the Si vacancy (V_Si) near the SiO₂/4H-SiC(112̄0) interface (on the 4H-SiC side, 5.3 Å from interface 1, site with 4 C nearest neighbors) was studied in DFT-r2SCAN (remark: one site in one model; shallow levels aren't counted; the defect moves or rebonds away from this site), where its trap charge state in equilibrium with E_F at E_v of 4H-SiC equals 2 e and its lowest-formation-energy charge state at the 4H-SiC conduction band minimum equals -3 e.